Simulation summary

rhombohedral Ga$_{2}$Mg$_{3}$O$_{6}$ [R3m]; DFT-r2SCAN; conduction-band effective mass 0.31 m0
cubic ZrCo$_{2}$Sc [Fm$\bar{3}$m]; DFT-PBEsol; V/N 15.1 Å^3/atom